Relaxed structures from a DFT study of Ca on Ga's site next to a vacancy of O in Ga2O3 (C2/m)

They can include metastable forms and reference structures, such as a clean host or a free molecule. Learned potentials proposed many of the starting structures, and made any amorphous part.

A periodic cell (CaGa67O101, charge +2, net moment 1 μB), relaxed in HSE06:
169
Lattice="-3.3664 -4.563 -11.2802 -1.3865 -12.168 5.6401 -10.8923 6.084 -5.6401" pbc="T T T"
Ga -13.543 1.538 -15.279
O -13.101 -1.475 -13.526
O -13.08 1.555 -13.506
O -13.119 -4.563 -13.436
Ga -10.15 -3.021 -13.014
Ga -10.216 0 -12.949
O -9.212 -1.505 -12.656
O -9.256 -4.559 -12.565
Ga -13.466 -2.962 -12.413
Ga -13.43 0.039 -12.351
Ga -13.48 -6.089 -12.283
O -11.545 -2.975 -11.749
O -11.556 0.007 -11.65
O -11.5 -6.093 -11.558
O -5.425 -4.552 -11.611
O -7.483 -6.075 -10.898
O -7.502 -3.066 -10.885
O -13.587 -1.55 -10.93
O -13.517 -7.541 -10.837
O -13.522 -4.666 -10.801
Ga -11.609 -7.833 -10.523
Ga -11.638 -4.362 -10.515
Ga -11.72 -10.713 -10.236
Ga -5.571 -6.073 -10.217
Ga -5.582 -3.039 -10.215
Ga -11.727 -1.442 -10.235
Ga -11.709 1.559 -10.245
O -9.846 -7.591 -9.882
O -3.653 -6.057 -9.922
O -9.823 -1.532 -9.915
O -9.804 1.509 -9.918
O -9.918 -4.608 -9.754
Ga -8.812 -9.134 -9.612
Ga -8.799 -6.094 -9.609
Ga -8.842 -3.052 -9.603
Ga -8.815 -0.01 -9.626
O -12.078 -12.189 -9.082
O -12.014 -9.107 -9.126
O -5.902 -7.594 -9.071
O -5.902 -4.552 -9.058
O -12.026 -3.063 -9.109
O -5.922 -1.521 -9.068
O -12.071 0.034 -9.071
O -12.065 3.062 -9.074
O -8.334 -12.17 -7.852
O -8.331 -9.129 -7.856
O -8.355 -6.068 -7.847
O -8.408 -3.059 -7.83
O -8.366 -0.016 -7.847
Ca -12.117 -6.17 -7.698
Ga -5.464 -13.686 -7.282
Ga -5.458 -10.641 -7.293
Ga -11.538 -9.131 -7.307
Ga -5.462 -7.59 -7.294
Ga -5.391 -4.543 -7.302
Ga -11.664 -2.937 -7.313
Ga -5.453 -1.52 -7.299
Ga -11.601 0.049 -7.295
Ga -11.6 3.063 -7.3
O -10.612 -7.6 -7.075
O -4.476 -12.166 -6.973
O -10.591 -10.67 -7.037
O -4.467 -9.118 -6.992
O -4.443 -6.082 -7.01
O -10.636 -4.507 -6.977
O -4.41 -3.009 -7.038
O -10.622 -1.481 -7.015
O -10.604 1.549 -7.006
O -10.596 4.566 -6.992
Ga -8.693 -13.674 -6.678
Ga -8.681 -10.648 -6.695
Ga -8.758 -7.61 -6.706
Ga -8.598 -4.575 -6.657
Ga -2.501 -3.018 -6.686
Ga -8.705 -1.519 -6.675
Ga -8.691 1.516 -6.705
O -6.81 -13.706 -5.992
O -6.797 -10.653 -6
O -12.922 -9.126 -6.021
O -6.804 -7.607 -6.008
O -6.748 -4.552 -6.018
O -6.795 -1.53 -6.005
O -6.8 1.508 -6.02
O -13.057 -6.067 -5.819
O -8.855 -12.18 -5.278
O -8.854 -9.135 -5.29
O -8.832 -6.072 -5.309
O -2.703 -4.56 -5.291
O -8.834 -3.044 -5.274
O -2.753 -1.548 -5.267
O -8.854 -0.012 -5.27
O -8.847 3.041 -5.303
Ga -6.966 -12.172 -4.59
Ga -6.964 -9.134 -4.609
Ga -13.107 -7.568 -4.555
Ga -6.933 -6.119 -4.619
Ga -6.942 -3.048 -4.604
Ga -6.964 -0.014 -4.617
Ga -6.971 3.031 -4.625
O -11.148 -4.549 -4.421
O -5.027 -15.188 -4.263
O -5.028 -9.148 -4.259
O -11.192 -7.621 -4.275
O -5.022 -6.102 -4.271
O -5.046 -3.061 -4.255
O -11.173 -1.518 -4.252
O -5.059 -0.007 -4.253
O -5.042 -12.175 -4.25
O -11.176 1.525 -4.249
Ga -10.207 -6.102 -4.061
Ga -4.045 -13.684 -3.954
Ga -10.199 -9.138 -4
Ga -4.041 -7.624 -3.981
Ga -4.036 -4.577 -3.987
Ga -10.179 -3.033 -3.978
Ga -4.077 -1.534 -3.957
Ga -10.189 0.004 -3.96
Ga -10.2 3.063 -4.024
Ga -4.061 -10.658 -3.934
O -7.289 -4.586 -3.48
O -7.303 1.509 -3.468
O -7.3 -10.653 -3.444
O -7.288 -7.619 -3.445
O -7.299 -1.531 -3.425
O -9.767 -6.109 -2.275
O -3.431 -13.598 -2.207
O -3.46 -10.71 -2.186
O -9.727 -9.144 -2.228
O -3.553 -7.633 -2.209
O -3.608 -4.569 -2.201
O -9.756 -3.043 -2.181
O -3.645 -1.519 -2.178
O -3.648 1.522 -2.182
Ga -6.851 -10.651 -1.673
Ga -6.823 -7.633 -1.675
Ga -6.759 -4.611 -1.748
Ga -6.809 -1.533 -1.67
O -5.846 -12.166 -1.381
O -5.824 -9.152 -1.398
O -5.816 -6.125 -1.386
O -11.98 -4.551 -1.355
O -5.865 -3.065 -1.336
Ga -10.069 -7.628 -1.094
Ga -10.086 -4.63 -1.132
Ga -3.929 -9.13 -1.025
Ga -3.912 -6.101 -1.047
Ga -3.929 -3.055 -1.033
Ga -3.942 0.004 -1.022
Ga -3.999 -12.156 -0.908
O -8.166 -4.645 -0.497
O -2.055 -9.111 -0.355
O -8.183 -7.617 -0.389
O -2.045 -6.069 -0.353
O -2.049 -3.029 -0.357
O -10.219 -6.064 0.331
O -4.153 -10.599 0.387
O -4.092 -7.601 0.37
O -4.107 -4.549 0.374
Ga -2.236 -10.67 1.091
Ga -2.201 -7.601 1.063
Ga -2.206 -4.556 1.058
O -6.443 -6.083 1.35
O -6.456 -9.11 1.368
Ga -5.487 -10.634 1.683
Ga -5.444 -7.601 1.658
O -2.514 -9.133 2.215
O -2.53 -6.081 2.212
O -2.57 -12.153 2.294
Ga -2.084 -12.166 4.041

A periodic cell (CaGa67O101, charge +1), relaxed in HSE06:
169
Lattice="-3.3664 -4.563 -11.2802 -1.3865 -12.168 5.6401 -10.8923 6.084 -5.6401" pbc="T T T"
Ga -13.569 1.506 -15.268
O -13.069 -4.583 -13.49
O -13.1 -1.528 -13.492
O -13.084 1.524 -13.501
Ga -10.199 -3.066 -12.927
Ga -10.195 -0.013 -12.933
O -9.212 -4.598 -12.656
O -9.216 -1.537 -12.629
Ga -13.426 -6.09 -12.335
Ga -13.42 -3.055 -12.339
Ga -13.418 0.004 -12.341
O -5.413 -4.578 -11.662
O -11.543 -6.113 -11.627
O -11.556 -3.04 -11.649
O -11.541 0.002 -11.646
O -7.456 -6.114 -10.969
O -13.601 -7.633 -10.93
O -13.6 -4.572 -10.934
O -7.466 -3.069 -10.91
O -13.609 -1.513 -10.927
Ga -11.755 -10.676 -10.21
Ga -11.768 -7.562 -10.169
Ga -5.576 -6.106 -10.233
Ga -11.729 -4.533 -10.238
Ga -5.562 -3.063 -10.243
Ga -11.734 -1.512 -10.229
Ga -11.727 1.53 -10.224
O -9.829 -4.533 -9.967
O -3.656 -6.106 -9.918
O -9.829 -1.53 -9.897
O -9.8 1.511 -9.921
O -9.821 -10.586 -9.844
O -9.805 -7.593 -9.754
Ga -8.795 -6.023 -9.684
Ga -8.819 -3.039 -9.61
Ga -8.873 -0.021 -9.539
O -12.058 -12.18 -9.062
O -12.134 -9.144 -9.106
O -12.129 -6.033 -9.087
O -5.862 -4.575 -9.107
O -12.086 -3.022 -9.072
O -5.88 -1.556 -9.059
O -12.049 0.013 -9.068
O -12.03 3.056 -9.064
O -5.95 -7.636 -9.047
O -8.224 -5.835 -7.996
O -8.402 -12.155 -7.776
O -8.365 -2.979 -7.843
O -8.343 0.016 -7.804
Ga -5.467 -13.688 -7.302
Ga -5.442 -10.669 -7.304
Ga -11.704 -9.145 -7.327
Ga -5.357 -7.613 -7.29
Ga -11.683 -6.046 -7.305
Ga -5.459 -4.568 -7.328
Ga -11.608 -3.022 -7.3
Ga -5.447 -1.529 -7.282
Ga -11.584 0.02 -7.294
Ga -11.55 3.052 -7.296
O -10.827 -7.606 -7.069
O -4.454 -12.184 -7.019
O -10.588 -10.621 -7.047
O -4.425 -9.166 -7.032
O -4.433 -6.066 -7.029
O -10.636 -4.554 -7.031
O -4.463 -3.051 -7.006
O -10.618 -1.504 -6.998
O -10.58 1.528 -7.003
O -10.576 4.579 -7.015
Ca -8.692 -7.665 -6.945
Ga -8.693 -13.762 -6.673
Ga -8.702 -4.533 -6.717
Ga -2.563 -3.048 -6.684
Ga -8.706 -1.503 -6.659
Ga -8.668 1.541 -6.661
Ga -8.795 -10.875 -6.401
O -6.839 -10.642 -6.062
O -6.805 -13.689 -5.996
O -12.973 -9.154 -5.977
O -6.655 -7.657 -5.968
O -12.98 -6.053 -5.972
O -6.779 -4.536 -6.03
O -6.789 -1.507 -5.989
O -6.78 1.537 -5.994
O -8.847 -9.295 -5.28
O -8.839 -5.997 -5.298
O -2.714 -4.573 -5.292
O -8.864 -3.003 -5.286
O -2.717 -1.522 -5.282
O -8.833 3.046 -5.277
O -8.868 -12.281 -5.162
O -8.838 0.005 -5.248
Ga -6.971 -6.117 -4.69
Ga -6.954 -3.028 -4.658
Ga -6.931 -9.133 -4.609
Ga -13.086 -7.596 -4.593
Ga -6.954 -0.005 -4.565
Ga -6.936 3.039 -4.59
Ga -6.92 -12.215 -4.537
O -5.032 -15.22 -4.29
O -5.017 -12.181 -4.285
O -5.025 -9.154 -4.264
O -11.153 -7.592 -4.272
O -5.068 -6.086 -4.251
O -11.198 -4.553 -4.256
O -5.055 -3.041 -4.25
O -5.043 0.02 -4.273
O -11.188 1.514 -4.261
O -11.201 -1.521 -4.244
Ga -4.047 -13.709 -3.971
Ga -4.026 -10.66 -3.971
Ga -10.196 -9.132 -3.987
Ga -4.072 -7.611 -4.003
Ga -10.16 -6.057 -4.005
Ga -4.069 -4.569 -4.03
Ga -10.197 -3.042 -3.979
Ga -4.067 -1.511 -4.01
Ga -10.198 -0.006 -3.973
Ga -10.18 3.029 -3.988
O -7.342 -4.562 -3.546
O -7.252 -10.667 -3.447
O -7.305 -7.604 -3.443
O -7.258 -1.555 -3.412
O -7.274 1.523 -3.425
O -3.565 -4.571 -2.268
O -3.589 -13.691 -2.2
O -3.602 -10.648 -2.19
O -9.723 -9.121 -2.214
O -3.627 -7.606 -2.216
O -9.693 -6.048 -2.207
O -9.704 -3.066 -2.198
O -3.613 -1.537 -2.235
O -3.601 1.5 -2.208
Ga -6.955 -4.58 -1.832
Ga -6.833 -10.64 -1.66
Ga -6.838 -7.588 -1.666
Ga -6.831 -1.563 -1.634
O -5.853 -12.168 -1.374
O -5.859 -9.108 -1.367
O -12.006 -4.561 -1.382
O -5.882 -6.015 -1.309
O -5.88 -3.151 -1.238
Ga -10.052 -7.594 -1.072
Ga -3.883 -6.085 -1.105
Ga -3.85 -3.056 -1.123
Ga -3.93 -0.027 -1.057
Ga -3.952 -12.167 -1.032
Ga -3.95 -9.124 -1.035
Ga -10.12 -4.562 -1.039
O -2.063 -9.101 -0.358
O -8.178 -7.589 -0.36
O -2.039 -6.069 -0.36
O -2.017 -3.049 -0.362
O -8.038 -4.554 -0.303
O -4.093 -4.555 0.249
O -10.238 -6.073 0.341
O -4.118 -10.622 0.367
O -4.114 -7.564 0.368
Ga -5.872 -4.504 0.632
Ga -2.221 -7.602 1.045
Ga -2.222 -10.64 1.056
Ga -2.21 -4.57 1.061
O -6.414 -9.067 1.403
Ga -5.456 -10.615 1.658
Ga -5.422 -7.531 1.702
O -2.556 -12.17 2.206
O -2.581 -9.114 2.211
O -2.591 -6.073 2.212
Ga -2.089 -12.173 3.971

A periodic cell (CaGa67O101, charge -1), relaxed in HSE06:
169
Lattice="-3.3664 -4.563 -11.2802 -1.3865 -12.168 5.6401 -10.8923 6.084 -5.6401" pbc="T T T"
Ga -13.564 -1.52 -15.254
Ga -13.56 1.523 -15.257
O -13.096 -4.569 -13.489
O -13.109 -1.522 -13.482
O -13.106 1.521 -13.485
Ga -10.21 -3.004 -12.936
Ga -10.197 0.099 -12.932
O -9.218 -4.537 -12.669
O -9.241 -1.469 -12.648
Ga -13.442 -6.09 -12.334
Ga -13.443 -3.047 -12.327
Ga -13.439 0.003 -12.325
O -11.542 -6.095 -11.657
O -5.406 -4.56 -11.652
O -11.561 -3.033 -11.649
O -11.553 0.014 -11.644
O -13.605 -7.609 -10.939
O -7.451 -6.079 -10.939
O -13.604 -4.569 -10.924
O -7.469 -3.046 -10.912
O -13.607 -1.522 -10.916
Ga -11.704 -7.607 -10.25
Ga -11.722 -10.643 -10.224
Ga -5.568 -6.082 -10.224
Ga -11.723 -4.571 -10.231
Ga -5.557 -3.032 -10.244
Ga -11.719 -1.529 -10.231
Ga -11.713 1.519 -10.243
O -9.816 -4.547 -9.969
O -3.649 -6.083 -9.922
O -9.808 -1.525 -9.913
O -9.813 1.5 -9.897
O -9.777 -7.61 -9.784
Ga -8.793 -9.177 -9.645
Ga -8.795 -6.042 -9.648
Ga -8.821 -3.045 -9.618
Ga -8.813 -0.011 -9.621
O -12.052 -12.156 -9.067
O -12.07 -9.12 -9.103
O -5.894 -7.603 -9.062
O -12.072 -6.094 -9.105
O -5.861 -4.546 -9.092
O -12.052 -3.058 -9.073
O -5.899 -1.519 -9.076
O -12.059 -0.009 -9.077
O -12.019 3.047 -9.072
O -8.225 -5.872 -7.952
O -8.225 -9.344 -7.947
O -8.382 -12.206 -7.838
O -8.379 -3.009 -7.845
O -8.367 -0.001 -7.842
Ga -5.462 -10.654 -7.303
Ga -11.603 -8.886 -7.311
Ga -5.437 -7.606 -7.272
Ga -11.602 -6.327 -7.313
Ga -5.457 -4.559 -7.305
Ga -11.582 -3.146 -7.299
Ga -5.449 -1.519 -7.3
Ga -11.593 -0.044 -7.306
Ga -11.584 3.021 -7.294
O -4.46 -12.176 -7.023
O -10.635 -10.507 -7.027
O -4.454 -9.142 -7.021
O -4.453 -6.073 -7.02
O -10.634 -4.706 -7.032
O -4.459 -3.038 -7.013
O -10.624 -1.579 -7.014
O -10.612 1.49 -7.004
O -10.599 4.55 -7.023
Ga -8.708 -13.698 -6.672
Ga -8.696 -10.67 -6.685
Ca -8.778 -7.607 -6.741
Ga -8.693 -4.544 -6.691
Ga -2.549 -3.044 -6.681
Ga -8.705 -1.516 -6.681
Ga -8.696 1.516 -6.679
O -6.794 -13.702 -6.004
O -6.772 -10.692 -5.988
O -12.959 -9.127 -5.99
O -12.956 -6.085 -5.99
O -6.771 -4.522 -5.995
O -6.796 -1.507 -6.007
O -6.801 1.521 -6.002
O -6.671 -7.607 -5.903
O -8.857 -12.199 -5.273
O -2.715 -4.563 -5.273
O -8.853 -3.015 -5.283
O -2.718 -1.52 -5.272
O -8.857 0.003 -5.274
O -8.853 3.04 -5.268
O -8.823 -9.293 -5.196
O -8.822 -5.919 -5.199
Ga -6.945 -12.165 -4.595
Ga -6.95 -9.128 -4.584
Ga -13.09 -7.611 -4.61
Ga -6.95 -6.082 -4.587
Ga -6.949 -3.041 -4.606
Ga -6.96 0.005 -4.596
Ga -6.964 3.05 -4.583
O -11.111 -7.608 -4.402
O -5.027 -15.205 -4.276
O -5.025 -12.18 -4.266
O -11.196 -4.549 -4.259
O -5.037 -3.029 -4.26
O -11.179 -1.523 -4.276
O -5.048 0.008 -4.266
O -11.18 1.524 -4.273
O -5.03 -9.138 -4.241
O -5.033 -6.073 -4.241
Ga -4.033 -13.693 -3.979
Ga -4.046 -10.657 -3.973
Ga -10.189 -9.161 -3.972
Ga -4.062 -7.605 -3.979
Ga -10.187 -6.057 -3.974
Ga -4.055 -4.553 -3.978
Ga -10.191 -3.04 -3.987
Ga -4.055 -1.509 -3.983
Ga -10.203 0 -3.978
O -7.254 -10.664 -3.413
O -7.316 -7.604 -3.412
O -7.252 -4.539 -3.421
O -7.288 -1.517 -3.441
O -7.301 1.528 -3.434
O -3.587 -13.691 -2.202
O -3.603 -10.65 -2.194
O -9.768 -9.131 -2.193
O -3.596 -7.606 -2.202
O -9.757 -6.088 -2.197
O -3.588 -4.55 -2.207
O -9.732 -3.046 -2.214
O -3.594 -1.514 -2.211
O -3.607 1.522 -2.201
Ga -6.817 -4.549 -1.654
Ga -6.831 -1.503 -1.668
Ga -6.824 -10.648 -1.642
Ga -6.838 -7.598 -1.648
O -5.842 -12.173 -1.353
O -5.848 -9.119 -1.351
O -5.838 -6.079 -1.372
O -11.989 -4.568 -1.373
O -5.845 -3.021 -1.324
Ga -3.923 -6.082 -1.054
Ga -3.931 -12.17 -1.037
Ga -3.933 -9.125 -1.043
Ga -10.076 -7.607 -1.037
Ga -10.074 -4.56 -1.047
Ga -3.921 -3.035 -1.05
Ga -3.933 0.003 -1.049
O -2.042 -9.142 -0.364
O -8.193 -7.611 -0.363
O -2.042 -6.094 -0.37
O -8.173 -4.553 -0.373
O -2.035 -3.041 -0.358
O -4.085 -4.562 0.343
O -4.104 -10.643 0.375
O -4.094 -7.608 0.371
O -10.24 -6.086 0.361
Ga -2.206 -10.656 1.038
Ga -2.199 -7.617 1.039
Ga -2.205 -4.565 1.057
O -6.447 -6.109 1.318
O -6.44 -9.128 1.371
Ga -5.448 -10.641 1.665
Ga -5.446 -7.61 1.665
O -2.514 -12.185 2.204
O -2.548 -9.133 2.204
O -2.501 -6.099 2.191
Ga -2.078 -12.177 3.982
Ga -2.087 -9.132 3.977

A periodic cell (CaGa67O101, charge +2, net moment 1 μB), relaxed in DD-r2SCAN (26.5% exact exchange):
169
Lattice="-3.3153 -4.5262 -11.2031 -1.3831 -12.0698 5.6015 -10.7797 6.0349 -5.6015" pbc="T T T"
Ga -13.383 1.524 -15.173
O -12.945 -1.464 -13.432
O -12.925 1.542 -13.412
O -12.96 -4.527 -13.341
Ga -10.034 -2.994 -12.924
Ga -10.099 0.003 -12.859
O -9.099 -1.491 -12.571
O -9.144 -4.521 -12.48
Ga -13.314 -2.939 -12.324
Ga -13.28 0.038 -12.265
Ga -13.327 -6.04 -12.196
O -11.411 -2.947 -11.664
O -11.422 0.009 -11.566
O -11.366 -6.042 -11.471
O -5.349 -4.516 -11.529
O -13.442 -1.534 -10.857
O -13.369 -7.475 -10.756
O -7.393 -6.026 -10.826
O -7.413 -3.041 -10.814
O -13.377 -4.623 -10.73
Ga -11.477 -7.768 -10.447
Ga -11.506 -4.327 -10.442
Ga -11.59 -10.624 -10.163
Ga -11.597 -1.43 -10.168
Ga -11.58 1.547 -10.173
Ga -5.501 -6.025 -10.148
Ga -5.513 -3.015 -10.146
O -9.732 -7.528 -9.81
O -3.602 -6.009 -9.85
O -9.712 -1.521 -9.843
O -9.694 1.497 -9.845
O -9.804 -4.571 -9.679
Ga -8.708 -0.011 -9.557
Ga -8.702 -9.059 -9.543
Ga -8.688 -6.044 -9.538
Ga -8.732 -3.027 -9.534
O -11.887 -9.027 -9.057
O -11.903 -3.039 -9.051
O -11.952 -12.088 -9.017
O -5.836 -7.534 -9.008
O -5.837 -4.516 -8.995
O -5.857 -1.509 -9.004
O -11.946 0.032 -9.007
O -11.942 3.038 -9.011
O -8.231 -12.07 -7.797
O -8.229 -9.053 -7.799
O -8.242 -6.018 -7.791
O -8.302 -3.035 -7.775
O -8.264 -0.017 -7.791
Ca -12.016 -6.133 -7.686
Ga -11.415 -9.053 -7.251
Ga -5.329 -4.508 -7.252
Ga -11.556 -2.908 -7.27
Ga -11.481 3.039 -7.251
Ga -5.404 -13.575 -7.233
Ga -5.398 -10.556 -7.242
Ga -5.403 -7.53 -7.244
Ga -5.393 -1.508 -7.248
Ga -11.48 0.049 -7.245
O -10.474 -10.581 -6.988
O -10.494 -7.531 -7.025
O -4.386 -6.035 -6.963
O -10.519 -4.476 -6.973
O -4.353 -2.985 -6.991
O -10.508 -1.472 -6.97
O -10.487 1.537 -6.959
O -4.418 -12.068 -6.925
O -4.409 -9.046 -6.945
O -10.48 4.53 -6.945
Ga -8.658 -7.545 -6.655
Ga -8.594 1.503 -6.655
Ga -8.595 -13.563 -6.631
Ga -8.583 -10.561 -6.646
Ga -8.495 -4.539 -6.61
Ga -2.465 -2.994 -6.639
Ga -8.609 -1.509 -6.626
O -6.719 -10.567 -5.953
O -12.785 -9.05 -5.975
O -6.727 -7.544 -5.961
O -6.666 -4.514 -5.968
O -6.717 -1.519 -5.958
O -6.721 1.495 -5.972
O -6.732 -13.595 -5.947
O -12.91 -6.017 -5.786
O -8.762 -9.059 -5.255
O -8.743 -6.017 -5.274
O -2.669 -4.522 -5.257
O -8.754 3.017 -5.267
O -8.763 -12.08 -5.244
O -8.748 -3.024 -5.242
O -2.716 -1.534 -5.235
O -8.763 -0.013 -5.236
Ga -6.894 -12.073 -4.558
Ga -6.891 -9.058 -4.576
Ga -6.861 -6.067 -4.583
Ga -6.869 -3.022 -4.57
Ga -6.889 -0.014 -4.584
Ga -6.896 3.008 -4.591
Ga -12.971 -7.507 -4.529
O -11.04 -4.512 -4.353
O -4.976 -15.068 -4.231
O -4.99 -12.075 -4.219
O -4.977 -9.069 -4.227
O -11.079 -7.562 -4.237
O -4.968 -6.05 -4.235
O -4.99 -3.034 -4.221
O -11.059 -1.507 -4.215
O -5.002 -0.006 -4.22
O -11.063 1.511 -4.215
Ga -10.087 -9.066 -3.968
Ga -3.989 -7.559 -3.951
Ga -10.101 -6.051 -4.027
Ga -3.984 -4.537 -3.957
Ga -10.09 3.037 -3.994
Ga -4.002 -13.575 -3.928
Ga -4.016 -10.568 -3.911
Ga -10.071 -3.012 -3.942
Ga -4.021 -1.521 -3.929
Ga -10.078 0.003 -3.929
O -7.221 -4.547 -3.451
O -7.232 -10.566 -3.419
O -7.221 -7.555 -3.419
O -7.232 -1.517 -3.399
O -7.235 1.498 -3.442
O -9.657 -6.063 -2.255
O -3.396 -13.489 -2.193
O -3.416 -10.624 -2.175
O -9.62 -9.072 -2.209
O -3.501 -7.574 -2.192
O -3.56 -4.533 -2.184
O -9.644 -3.017 -2.157
O -3.598 -1.508 -2.161
O -3.601 1.51 -2.166
Ga -6.787 -10.566 -1.661
Ga -6.76 -7.572 -1.661
Ga -6.695 -4.576 -1.732
Ga -6.746 -1.521 -1.657
O -5.785 -12.068 -1.373
O -5.763 -9.079 -1.391
O -5.753 -6.078 -1.378
O -11.861 -4.513 -1.343
O -5.805 -3.04 -1.326
Ga -9.967 -7.568 -1.083
Ga -9.984 -4.595 -1.122
Ga -3.887 -9.058 -1.015
Ga -3.869 -6.053 -1.037
Ga -3.887 -3.03 -1.024
Ga -3.899 0.004 -1.014
Ga -3.954 -12.057 -0.899
O -8.083 -4.611 -0.484
O -8.1 -7.556 -0.379
O -2.024 -3.005 -0.35
O -2.027 -9.043 -0.347
O -2.018 -6.023 -0.346
O -10.123 -6.014 0.33
O -4.111 -10.515 0.38
O -4.053 -7.541 0.364
O -4.068 -4.514 0.369
Ga -2.205 -10.585 1.083
Ga -2.181 -7.541 1.059
Ga -2.185 -4.52 1.051
O -6.383 -6.032 1.346
O -6.395 -9.036 1.363
Ga -5.388 -7.539 1.649
Ga -5.427 -10.548 1.672
O -2.506 -9.059 2.202
O -2.517 -6.032 2.199
O -2.56 -12.058 2.276
Ga -2.074 -12.067 4.011

A periodic cell (CaGa67O101, charge +1), relaxed in DD-r2SCAN (26.5% exact exchange):
169
Lattice="-3.3153 -4.5262 -11.2031 -1.3831 -12.0698 5.6015 -10.7797 6.0349 -5.6015" pbc="T T T"
Ga -13.409 1.494 -15.165
O -12.913 -4.547 -13.4
O -12.947 -1.515 -13.402
O -12.929 1.513 -13.41
Ga -10.086 -3.041 -12.84
Ga -10.083 -0.014 -12.845
O -9.102 -4.561 -12.573
O -9.105 -1.525 -12.545
Ga -13.268 -3.03 -12.256
Ga -13.269 0.005 -12.257
Ga -13.273 -6.043 -12.25
O -5.339 -4.543 -11.582
O -11.425 -3.014 -11.567
O -11.41 0.002 -11.563
O -11.408 -6.065 -11.542
O -13.452 -7.574 -10.859
O -7.371 -6.066 -10.9
O -13.454 -4.536 -10.864
O -13.466 -1.5 -10.857
O -7.379 -3.046 -10.841
Ga -5.508 -6.058 -10.166
Ga -11.603 -4.495 -10.168
Ga -5.491 -3.038 -10.177
Ga -11.608 -1.499 -10.16
Ga -11.601 1.519 -10.154
Ga -11.626 -10.593 -10.136
Ga -11.639 -7.499 -10.093
O -9.722 -4.495 -9.899
O -9.692 1.501 -9.851
O -9.712 -10.503 -9.774
O -3.606 -6.057 -9.85
O -9.721 -1.518 -9.827
O -9.693 -7.535 -9.682
Ga -8.694 -5.975 -9.624
Ga -8.712 -3.015 -9.544
Ga -8.767 -0.021 -9.476
O -11.94 -12.084 -8.999
O -12.01 -9.07 -9.042
O -5.889 -7.575 -8.983
O -12.005 -5.983 -9.022
O -5.795 -4.538 -9.05
O -11.966 -2.997 -9.011
O -5.815 -1.544 -9
O -11.928 0.013 -9.006
O -11.911 3.032 -9
O -8.121 -5.778 -7.949
O -8.263 -2.954 -7.79
O -8.242 0.016 -7.753
O -8.302 -12.06 -7.725
Ga -5.408 -13.579 -7.255
Ga -5.378 -10.586 -7.254
Ga -11.587 -9.072 -7.275
Ga -11.561 -5.995 -7.252
Ga -5.402 -4.53 -7.283
Ga -11.491 -2.995 -7.251
Ga -5.292 -7.552 -7.242
Ga -5.389 -1.515 -7.236
Ga -11.468 0.022 -7.245
Ga -11.433 3.029 -7.246
O -4.393 -12.089 -6.975
O -10.476 -10.536 -7.001
O -4.367 -9.094 -6.988
Ca -8.583 -7.631 -6.954
O -10.714 -7.545 -7.015
O -4.376 -6.014 -6.985
O -10.521 -4.513 -6.987
O -4.408 -3.026 -6.963
O -10.504 -1.489 -6.954
O -10.466 1.517 -6.958
O -10.46 4.543 -6.97
Ga -8.608 -4.5 -6.671
Ga -8.598 -13.651 -6.628
Ga -2.527 -3.022 -6.638
Ga -8.611 -1.49 -6.615
Ga -8.573 1.529 -6.619
Ga -8.7 -10.788 -6.364
O -6.727 -13.58 -5.954
O -6.761 -10.56 -6.021
O -6.702 -4.498 -5.989
O -6.704 1.525 -5.95
O -12.839 -9.08 -5.931
O -6.578 -7.597 -5.93
O -12.844 -6.003 -5.928
O -6.713 -1.493 -5.947
O -8.755 -9.218 -5.253
O -8.751 -5.958 -5.279
O -2.683 -4.536 -5.259
O -8.774 -2.979 -5.255
O -2.686 -1.51 -5.251
O -8.749 0.006 -5.217
O -8.743 3.023 -5.247
O -8.778 -12.184 -5.133
Ga -6.903 -6.071 -4.67
Ga -6.864 -9.058 -4.581
Ga -12.958 -7.534 -4.562
Ga -6.883 -3.004 -4.632
Ga -6.865 3.014 -4.561
Ga -6.849 -12.116 -4.51
Ga -6.884 -0.005 -4.537
O -4.977 -15.097 -4.262
O -4.963 -12.083 -4.256
O -4.975 -9.081 -4.236
O -11.046 -7.529 -4.234
O -5.019 -6.037 -4.222
O -11.085 -4.518 -4.224
O -5.004 -3.017 -4.22
O -11.089 -1.511 -4.211
O -4.991 0.02 -4.242
O -11.082 1.502 -4.23
Ga -10.086 -9.055 -3.965
Ga -4.025 -7.55 -3.978
Ga -10.048 -6.011 -3.983
Ga -4.022 -4.534 -4.002
Ga -10.086 -3.018 -3.951
Ga -4.019 -1.499 -3.983
Ga -10.074 3.003 -3.963
Ga -3.996 -13.598 -3.946
Ga -3.977 -10.574 -3.945
Ga -10.092 -0.006 -3.947
O -7.282 -4.527 -3.533
O -7.187 -10.581 -3.426
O -7.239 -7.542 -3.422
O -7.192 -1.543 -3.39
O -7.208 1.511 -3.402
O -3.525 -4.535 -2.252
O -3.543 -13.58 -2.186
O -3.557 -10.561 -2.178
O -9.617 -9.047 -2.203
O -3.585 -7.544 -2.204
O -9.583 -5.996 -2.195
O -9.593 -3.045 -2.183
O -3.57 -1.526 -2.222
O -3.556 1.488 -2.195
Ga -6.902 -4.542 -1.833
Ga -6.771 -10.554 -1.652
Ga -6.775 -7.525 -1.658
Ga -6.768 -1.55 -1.626
O -5.794 -12.069 -1.37
O -5.801 -9.034 -1.363
O -11.888 -4.524 -1.379
O -5.828 -5.96 -1.303
O -5.826 -3.129 -1.236
Ga -9.951 -7.533 -1.068
Ga -3.847 -6.037 -1.096
Ga -3.814 -3.032 -1.114
Ga -3.889 -0.026 -1.052
Ga -3.911 -12.068 -1.026
Ga -3.91 -9.05 -1.029
Ga -10.022 -4.526 -1.031
O -2.04 -9.027 -0.353
O -8.096 -7.527 -0.354
O -2.018 -6.021 -0.354
O -1.996 -3.025 -0.357
O -7.94 -4.516 -0.29
O -4.062 -4.52 0.248
O -10.14 -6.02 0.333
O -4.083 -10.536 0.359
O -4.08 -7.503 0.359
Ga -5.839 -4.471 0.601
Ga -2.204 -10.554 1.047
Ga -2.203 -7.541 1.036
Ga -2.203 -4.534 1.052
O -6.359 -8.994 1.394
Ga -5.404 -10.529 1.645
Ga -5.369 -7.469 1.69
O -2.547 -12.071 2.19
O -2.569 -9.041 2.194
O -2.578 -6.026 2.199
Ga -2.081 -12.075 3.94
